When Sn on Y's site in cubic Y2O3 (Ia-3) (charge 0, spin 1/2, on the Y site with 6 O at a mean 2.28 Å, about S6 symmetry, nucleus: Y with 6 O at 2.25 to 2.33 Å, 3.51 Å from the atom with the most spin, mean of 6 alike) is calculated with r²SCAN on HSE06 geometries (remark: this charge is never the stable one; the isotropic part lacks core polarization), the isotropic part of the ⁸⁹Y hyperfine tensor is -2.73 MHz and the A<sub>dip</sub>(⁸⁹Y) (A∥ = A<sub>iso</sub> + 2A_dip) is -0.11 MHz.